Calculated properties

Formula  Symmetry  Functional  Second-order elastic constant C33 [GPa]  Second-order elastic constant C44 [GPa]  Voigt-Reuss-Hill Poisson ratio ν_VRH  Polycrystalline longitudinal elastic wave velocity vl [km s⁻¹]  Speed of sound (shear waves, polycrystal) [km s⁻¹]  Debye temperature from elastic constants [K]
Ba2Zn2SiSn  P-6m2  PBEsol  62.56  28.60  0.240  3.882  2.270  246.1